Computed values

compound; space group; case; functional; remark; result
Ge; Ia-3; -; optB86b-vdW; -; average DOS within approximately ±0.2 eV of the Fermi level 0.207 states/eV per atom
SSb4Se2Te3; -; Bi dopant on a Se site (6-fold site) in a sheet, 1 out of 4; DFT-PBEsol; doubtful; vacuum work function 5.18 eV
GeSb2Te4; R3m, #160; P dopant on a Te site (next to 3 Sb), 1 out of 16; PET-OMat-S (machine-learned potential); -; energy of substitution 0.57 eV
HfO4Ti (100); Pmn2_1, #31; 3.9 Å slab; DFT-PBE; -; "mean nearest-neighbour distance 1.844 angstrom; extent of the slab's atomic coordinates along the surface normal 2.454 angstrom; separation of the closest pair of atoms 1.815 angstrom"